{"formula": "h-MgO", "sg": "P63/mmc", "case": "temperature: 300, grain: 20", "xc": "HSE06", "maximum directional lattice thermal conductivity κ_lat at T = 300 K (BTE with HSE06 force constants) [W m⁻¹ K⁻¹]": 121.80, "mean phonon thermal conductivity κph at 300 K for isotopically pure material (Boltzmann transport, HSE06) [W m⁻¹ K⁻¹]": 83.99, "fraction of the scattering of heat-carrying phonons arising from four-phonon (4ph) processes in an HSE06 Boltzmann transport calculation at 300 K [%]": 5.0, "Λ50 at 300 K (phonon BTE, HSE06) [nm]": 85.5, "κph(300 K) along a from HSE06 Boltzmann transport calculations [W m⁻¹ K⁻¹]": 56.11, "bb component of the lattice thermal conductivity tensor at 300 K (BTE with HSE06 force constants) [W m⁻¹ K⁻¹]": 56.11, "experimental value": "MgO (Fm-3m): thermal conductivity 36 W/(m K) (filler material)"}
{"formula": "AlSi₂C₂N", "sg": "P6₃mc, No. 186", "case": "temperature: 300", "xc": "HSE06", "maximum directional lattice thermal conductivity κ_lat at T = 300 K (BTE with HSE06 force constants) [W m⁻¹ K⁻¹]": 347.82, "mean phonon thermal conductivity κph at 300 K for isotopically pure material (Boltzmann transport, HSE06) [W m⁻¹ K⁻¹]": 316.60, "fraction of the scattering of heat-carrying phonons arising from four-phonon (4ph) processes in an HSE06 Boltzmann transport calculation at 300 K [%]": 1.5, "Λ50 at 300 K (phonon BTE, HSE06) [nm]": 437.4, "κph(300 K) along a from HSE06 Boltzmann transport calculations [W m⁻¹ K⁻¹]": 347.82, "bb component of the lattice thermal conductivity tensor at 300 K (BTE with HSE06 force constants) [W m⁻¹ K⁻¹]": 347.82}
{"formula": "RhTaO₄", "sg": "I4₁md, No. 109", "case": "temperature: 300", "xc": "HSE06", "maximum directional lattice thermal conductivity κ_lat at T = 300 K (BTE with HSE06 force constants) [W m⁻¹ K⁻¹]": 18.21, "mean phonon thermal conductivity κph at 300 K for isotopically pure material (Boltzmann transport, HSE06) [W m⁻¹ K⁻¹]": 17.74, "fraction of the scattering of heat-carrying phonons arising from four-phonon (4ph) processes in an HSE06 Boltzmann transport calculation at 300 K [%]": 4.0, "Λ50 at 300 K (phonon BTE, HSE06) [nm]": 105.6, "κph(300 K) along a from HSE06 Boltzmann transport calculations [W m⁻¹ K⁻¹]": 17.48, "bb component of the lattice thermal conductivity tensor at 300 K (BTE with HSE06 force constants) [W m⁻¹ K⁻¹]": 17.48}
{"formula": "cubic barium stannate", "sg": "Pm3̄m, No. 221", "case": "temperature: 300, grain: 20", "xc": "HSE06", "maximum directional lattice thermal conductivity κ_lat at T = 300 K (BTE with HSE06 force constants) [W m⁻¹ K⁻¹]": 8.19, "mean phonon thermal conductivity κph at 300 K for isotopically pure material (Boltzmann transport, HSE06) [W m⁻¹ K⁻¹]": 8.27, "fraction of the scattering of heat-carrying phonons arising from four-phonon (4ph) processes in an HSE06 Boltzmann transport calculation at 300 K [%]": 13.6, "Λ50 at 300 K (phonon BTE, HSE06) [nm]": 13.1, "κph(300 K) along a from HSE06 Boltzmann transport calculations [W m⁻¹ K⁻¹]": 8.19, "bb component of the lattice thermal conductivity tensor at 300 K (BTE with HSE06 force constants) [W m⁻¹ K⁻¹]": 8.19, "experimental value": "thermal conductivity 9.7 W/(m K) (cubic, ceramic, 298 K)"}
{"formula": "LaMgIO₆", "sg": "P312, No. 149", "case": "temperature: 300", "xc": "HSE06", "maximum directional lattice thermal conductivity κ_lat at T = 300 K (BTE with HSE06 force constants) [W m⁻¹ K⁻¹]": 6.77, "mean phonon thermal conductivity κph at 300 K for isotopically pure material (Boltzmann transport, HSE06) [W m⁻¹ K⁻¹]": 6.69, "fraction of the scattering of heat-carrying phonons arising from four-phonon (4ph) processes in an HSE06 Boltzmann transport calculation at 300 K [%]": 3.7, "Λ50 at 300 K (phonon BTE, HSE06) [nm]": 33.0, "κph(300 K) along a from HSE06 Boltzmann transport calculations [W m⁻¹ K⁻¹]": 6.77, "bb component of the lattice thermal conductivity tensor at 300 K (BTE with HSE06 force constants) [W m⁻¹ K⁻¹]": 6.77}
{"formula": "ordered InAs₀.₅P₀.₅", "sg": "P4̄m2, No. 115", "case": "temperature: 300", "xc": "HSE06", "maximum directional lattice thermal conductivity κ_lat at T = 300 K (BTE with HSE06 force constants) [W m⁻¹ K⁻¹]": 48.51, "mean phonon thermal conductivity κph at 300 K for isotopically pure material (Boltzmann transport, HSE06) [W m⁻¹ K⁻¹]": 47.64, "fraction of the scattering of heat-carrying phonons arising from four-phonon (4ph) processes in an HSE06 Boltzmann transport calculation at 300 K [%]": 28.0, "Λ50 at 300 K (phonon BTE, HSE06) [nm]": 1430.4, "κph(300 K) along a from HSE06 Boltzmann transport calculations [W m⁻¹ K⁻¹]": 48.51, "bb component of the lattice thermal conductivity tensor at 300 K (BTE with HSE06 force constants) [W m⁻¹ K⁻¹]": 48.51}
{"formula": "YMoB₄", "sg": "Pbam, No. 55", "xc": "HSE06", "maximum directional lattice thermal conductivity κ_lat at T = 300 K (BTE with HSE06 force constants) [W m⁻¹ K⁻¹]": 54.41}
{"formula": "Cu₂MgO₄", "sg": "I4₁/amd, No. 141", "xc": "HSE06", "maximum directional lattice thermal conductivity κ_lat at T = 300 K (BTE with HSE06 force constants) [W m⁻¹ K⁻¹]": 47.51}
{"formula": "KAgV₂Te₂O₁₂", "sg": "P3̄, No. 147", "xc": "HSE06", "maximum directional lattice thermal conductivity κ_lat at T = 300 K (BTE with HSE06 force constants) [W m⁻¹ K⁻¹]": 1.87}
{"formula": "Cr₄Al", "sg": "R3̄m, No. 166", "case": "temperature: 300", "xc": "HSE06", "remark": "without scattering by spins", "maximum directional lattice thermal conductivity κ_lat at T = 300 K (BTE with HSE06 force constants) [W m⁻¹ K⁻¹]": 40.77, "mean phonon thermal conductivity κph at 300 K for isotopically pure material (Boltzmann transport, HSE06) [W m⁻¹ K⁻¹]": 46.08, "κph(300 K) along a from HSE06 Boltzmann transport calculations [W m⁻¹ K⁻¹]": 40.77, "bb component of the lattice thermal conductivity tensor at 300 K (BTE with HSE06 force constants) [W m⁻¹ K⁻¹]": 40.77, "κL along c at 300 K (HSE06, phonon BTE) [W m⁻¹ K⁻¹]": 39.87}
{"formula": "BaZn₂Ga₂N₄", "sg": "P4₂/m, No. 84", "case": "temperature: 300", "xc": "HSE06", "maximum directional lattice thermal conductivity κ_lat at T = 300 K (BTE with HSE06 force constants) [W m⁻¹ K⁻¹]": 9.98, "mean phonon thermal conductivity κph at 300 K for isotopically pure material (Boltzmann transport, HSE06) [W m⁻¹ K⁻¹]": 6.72, "fraction of the scattering of heat-carrying phonons arising from four-phonon (4ph) processes in an HSE06 Boltzmann transport calculation at 300 K [%]": 8.0, "Λ50 at 300 K (phonon BTE, HSE06) [nm]": 43.8, "κph(300 K) along a from HSE06 Boltzmann transport calculations [W m⁻¹ K⁻¹]": 4.87, "bb component of the lattice thermal conductivity tensor at 300 K (BTE with HSE06 force constants) [W m⁻¹ K⁻¹]": 4.87}
{"formula": "B₄AsP₃", "sg": "I4̄2m, No. 121", "case": "temperature: 300", "xc": "HSE06", "maximum directional lattice thermal conductivity κ_lat at T = 300 K (BTE with HSE06 force constants) [W m⁻¹ K⁻¹]": 320.28, "mean phonon thermal conductivity κph at 300 K for isotopically pure material (Boltzmann transport, HSE06) [W m⁻¹ K⁻¹]": 329.27, "fraction of the scattering of heat-carrying phonons arising from four-phonon (4ph) processes in an HSE06 Boltzmann transport calculation at 300 K [%]": 3.0, "Λ50 at 300 K (phonon BTE, HSE06) [nm]": 862.4, "κph(300 K) along a from HSE06 Boltzmann transport calculations [W m⁻¹ K⁻¹]": 320.28, "bb component of the lattice thermal conductivity tensor at 300 K (BTE with HSE06 force constants) [W m⁻¹ K⁻¹]": 320.28}
{"formula": "Ga3AlP4", "sg": "P-43m", "xc": "HSE06", "maximum directional lattice thermal conductivity κ_lat at T = 300 K (BTE with HSE06 force constants) [W m⁻¹ K⁻¹]": 62.15}
{"formula": "InGa6N7", "sg": "I-4m2", "case": "temperature: 300", "xc": "HSE06", "maximum directional lattice thermal conductivity κ_lat at T = 300 K (BTE with HSE06 force constants) [W m⁻¹ K⁻¹]": 112.54, "mean phonon thermal conductivity κph at 300 K for isotopically pure material (Boltzmann transport, HSE06) [W m⁻¹ K⁻¹]": 115.73, "fraction of the scattering of heat-carrying phonons arising from four-phonon (4ph) processes in an HSE06 Boltzmann transport calculation at 300 K [%]": 4.8, "Λ50 at 300 K (phonon BTE, HSE06) [nm]": 150.3, "κph(300 K) along a from HSE06 Boltzmann transport calculations [W m⁻¹ K⁻¹]": 112.54, "bb component of the lattice thermal conductivity tensor at 300 K (BTE with HSE06 force constants) [W m⁻¹ K⁻¹]": 112.54}
{"formula": "Ca₂Ge₃O₈", "sg": "C2/m, No. 12", "case": "temperature: 300", "xc": "HSE06", "maximum directional lattice thermal conductivity κ_lat at T = 300 K (BTE with HSE06 force constants) [W m⁻¹ K⁻¹]": 9.97, "mean phonon thermal conductivity κph at 300 K for isotopically pure material (Boltzmann transport, HSE06) [W m⁻¹ K⁻¹]": 7.59, "fraction of the scattering of heat-carrying phonons arising from four-phonon (4ph) processes in an HSE06 Boltzmann transport calculation at 300 K [%]": 5.9, "Λ50 at 300 K (phonon BTE, HSE06) [nm]": 41.4, "κph(300 K) along a from HSE06 Boltzmann transport calculations [W m⁻¹ K⁻¹]": 7.29, "bb component of the lattice thermal conductivity tensor at 300 K (BTE with HSE06 force constants) [W m⁻¹ K⁻¹]": 6.01}
{"formula": "KAl₂GeAs", "sg": "P3m1, No. 156", "case": "temperature: 300", "xc": "HSE06", "maximum directional lattice thermal conductivity κ_lat at T = 300 K (BTE with HSE06 force constants) [W m⁻¹ K⁻¹]": 7.37, "mean phonon thermal conductivity κph at 300 K for isotopically pure material (Boltzmann transport, HSE06) [W m⁻¹ K⁻¹]": 5.63, "fraction of the scattering of heat-carrying phonons arising from four-phonon (4ph) processes in an HSE06 Boltzmann transport calculation at 300 K [%]": 13.6, "Λ50 at 300 K (phonon BTE, HSE06) [nm]": 25.5, "κph(300 K) along a from HSE06 Boltzmann transport calculations [W m⁻¹ K⁻¹]": 7.37, "bb component of the lattice thermal conductivity tensor at 300 K (BTE with HSE06 force constants) [W m⁻¹ K⁻¹]": 7.37}